According to r2SCAN+rVV10, Al1 In1 Mg1 Se4 (space group I-4) (T = 600 K) has a frequency below which heat is carried in 100 nm grains (50%) of 40 cm-1 and a frequency below which heat is carried in 100 nm grains (90%) of 87 cm-1. At the r2SCAN+rVV10 level, Sr2CaAs2 (space group Ibam) (at 300 K) shows a frequency below which heat is carried in 100 nm grains (50%) of 80 cm-1 and a frequency below which heat is carried in 100 nm grains (90%) of 212 cm-1. According to r2SCAN, B12 H12 K2 (space group Fm-3) (T = 300 K) has a frequency below which heat is carried in 100 nm grains (50%) of 55 cm-1 and a frequency below which heat is carried in 100 nm grains (90%) of 99 cm-1. At the r2SCAN+U level, Co1 O13 Te6 (space group P-1) (T = 300 K) shows a frequency below which heat is carried in 100 nm grains (50%) of 37 cm-1 and a frequency below which heat is carried in 100 nm grains (90%) of 203 cm-1. According to r2SCAN, Mg2 O7 V2 (space group C2/c) (T = 300 K) has a frequency below which heat is carried in 100 nm grains (50%) of 107 cm-1 and a frequency below which heat is carried in 100 nm grains (90%) of 329 cm-1. At the r2SCAN level, Al1 La1 Se2 (space group Pm) (T = 300 K) shows a frequency below which heat is carried in 100 nm grains (50%) of 74 cm-1 and a frequency below which heat is carried in 100 nm grains (90%) of 132 cm-1. At the r2SCAN level, gallosilicate bromide sodalite (Na4Ga3Si3O12Br) (T = 600 K) shows a frequency below which heat is carried in 100 nm grains (50%) of 42 cm-1 and a frequency below which heat is carried in 100 nm grains (90%) of 115 cm-1. According to r2SCAN, O6 Rb2 Te1 Ti1 (space group R3) (T = 600 K) has a frequency below which heat is carried in 100 nm grains (50%) of 55 cm-1 and a frequency below which heat is carried in 100 nm grains (90%) of 194 cm-1. At the r2SCAN level, Ba2 Hf3 O8 (space group C2/m) (T = 300 K) shows a frequency below which heat is carried in 100 nm grains (50%) of 57 cm-1 and a frequency below which heat is carried in 100 nm grains (90%) of 190 cm-1. At the r2SCAN level, Ba2Mg(BO3)2 (space group R-3m) (at 600 K) shows a frequency below which heat is carried in 100 nm grains (50%) of 92 cm-1 and a frequency below which heat is carried in 100 nm grains (90%) of 305 cm-1. According to r2SCAN, Cu2ZnSiTe2Se2 (space group Fmm2) (at 600 K) has a frequency below which heat is carried in 100 nm grains (50%) of 40 cm-1 and a frequency below which heat is carried in 100 nm grains (90%) of 83 cm-1. According to r2SCAN+U, LiFeO2 (space group Pna21) (at 600 K) has a frequency below which heat is carried in 100 nm grains (50%) of 90 cm-1 and a frequency below which heat is carried in 100 nm grains (90%) of 200 cm-1.